First-principles data

ordered W0.75Mo0.25Ge0.25Si1.75 (I4mm, #107) (-1.5% isotropic strain within the (110) plane) was studied in GGA-PBE, where its electronic density of states near the Fermi level (within about 0.4 eV) equals 0.139 states/eV per atom, its elastic strain energy equals 10.23 meV per atom and its average in-plane stress (σxx + σyy)/2 (tensile > 0) equals -7.810 GPa.